First-principles data

Formula, Symmetry, Case, Theory, "Distance from the Cu atom to its nearest neighbour, Si (charge 0) [Å]", Displacement of the Cu atom from the lattice site (charge 0) [Å], "Distance from the Cu atom to its nearest neighbour, Si (charge -1) [Å]", Displacement of the Cu atom from the lattice site (charge -1) [Å], "Distance from the Cu atom to its nearest neighbour, Si (charge -2) [Å]", Displacement of the Cu atom from the lattice site (charge -2) [Å]
ordered Ge0.25Si0.75, P-4m2, "Cu substitutional on Si (Cu_Si), ordered alloy, host site 2g (neighbors: 2 × Si, 2 × Ge, ⟨d⟩ = 2.38 Å)", HSE06, 2.27, 0.17, 2.27, 0.13, 2.26, 0.10